[r2SCAN+rVV10] C12H10CoN4O6V2 (space group P-1): electron mass (at 18° from the normal to the bc plane) = 22 m_e, electron mass (at 16° from b) = 25 m_e
[r²SCAN] CaBi(BF4)F6 (space group P21/c): mean electron effective mass = 1.80 electron masses
[r2SCAN+rVV10] TlCuOsCl6 (space group C2): energy above hull = 85 meV/atom, cohesive energy = 3.33 eV/atom, density = 4.74 g/cm³, formation energy with spin-orbit coupling = -0.767 eV/atom
[r²SCAN] MgNiIrAl (space group F-43m): interband ε2 (0.5 eV) = 105, interband ε2 (0.75 eV) = 41, interband ε2 (1 eV) = 35, interband ε2 (1.25 eV) = 24, interband ε2 (1.5 eV) = 20, interband ε2 (2 eV) = 14
[r2SCAN+rVV10] C16H15NOS (space group Cc): electron mass (along c) = 1.6 m_e, electron mass (along b) = 35 m_e
[r²SCAN] La2YPt9 (space group R-3m): volume = 19.0 Å³ per atom
[r2SCAN+U] K2NpSnO6 (space group Fm-3m): electrons per atom (filled shells, Sn 5s) = 0.7, band centre from the valence band top (filled shells, Sn 5s) = -6.42 eV, electrons per atom (filled shells, Sn 5p) = 0.9, band centre from the valence band top (filled shells, Sn 5p) = -3.62 eV, electrons per atom (filled shells, O 2p) = 4.8, band centre from the valence band top (filled shells, O 2p) = -1.80 eV
[r2SCAN shifted to the HSE06 gap] K6MgO4 (space group P63mc): onset of direct absorption at 1 per μm = 3.45 eV, computed onset above band gap = 0.30 eV, onset of direct absorption at 10 per μm = 3.88 eV, direct absorption at 589 nm = 0.00 per μm, efficiency of an ideal solar cell 0.5 μm thick by direct absorption = 1.4 %
[r²SCAN] Ti4ZnAl11 (space group P4mm): mean interband ε2 from 800 to 2500 nm = 30
[r2SCAN+rVV10] C10H10N2O (space group P-1): mean Bader basin volume (C) = 9.4 Å³, mean Bader basin volume (H) = 5.7 Å³, mean Bader basin volume (O) = 17.8 Å³, mean Bader basin volume (N) = 13.6 Å³
[r²SCAN] La13Gd3O24 (space group C2): mean electron effective mass = 0.74 electron masses
[r²SCAN] ordered FeRh2In0.5Al0.5 (space group P4/mmm): resistivity times mean free path along worst axis = 19.0 ×10⁻¹⁶ Ω m², spin polarisation of current = 76 %
[r2SCAN+rVV10] Ba2Mg2Bi2Sb (space group C2/m): quadrupole coupling size (Mg) = 2.37 MHz, highest NQR line (Mg) = 0.655 MHz, field gradient Vzz (Bi) = 43.4 ×10²¹ V/m², field gradient's asymmetry (Bi) = 0.04, quadrupole coupling size (Bi) = 443 MHz, highest NQR line (Bi) = 73.8 MHz
[r²SCAN] Cs4Pb3F10 (space group I4/mmm): nearest neighbours (Pb–F) = 2.39 Å, nearest neighbours (Cs–F) = 2.86 Å
[r2SCAN + spin-orbit coupling] Co4Zn5 (space group I4/mmm): orbital moments (spins along c, Co) = 0.065 μB, orbital moments (spins along a, Co) = 0.071 μB
[r²SCAN] CsCaHfF7 (space group Cmcm): electron mass (along c) = 1.2 m_e, electron mass (along b) = 1.4 m_e, electron mass (along a) = 1.4 m_e
[r²SCAN] Pd6CuAg2 (space group C2/m): computed band gap = 0.00 eV
[r2SCAN shifted to the HSE06 gap] DyHoMgS4 (space group Imma) (remark: 4f levels left out): computed onset above band gap = 0.75 eV, onset of direct absorption at 10 per μm = 3.84 eV, direct absorption at 589 nm = 0.00 per μm, efficiency of an ideal solar cell 0.5 μm thick by direct absorption = 1.5 %
[r²SCAN] Zr2Ru12Si7 (space group P-6): absorption of a small sphere in water (400 to 700 nm) = 12 μm²/μm³, absorption of a small sphere in water (700 to 1350 nm) = 4.4 μm²/μm³
[r²SCAN] Ni4CuAl5 (space group P4/mmm): interband ε2 (0.5 eV) = 41, interband ε2 (0.75 eV) = 12, interband ε2 (1 eV) = 6.7, interband ε2 (1.25 eV) = 7.5, interband ε2 (1.5 eV) = 7.3, interband ε2 (2 eV) = 12
[r²SCAN] La3YS4 (space group Cmmm): volume = 24.4 Å³ per atom
[r²SCAN] YMgAgGa (space group F-43m): formation energy = -0.44 eV per atom
[r2SCAN+rVV10] RbAcAu2Sb2 (space group P-3m1): states at Fermi level with spin-orbit coupling = 0.14 per eV per atom
[r²SCAN] Sc6Zr2N (space group C2/c): mean Bader basin volume (Sc) = 17.6 Å³, mean Bader basin volume (Zr) = 37.1 Å³, mean Bader basin volume (N) = 15.4 Å³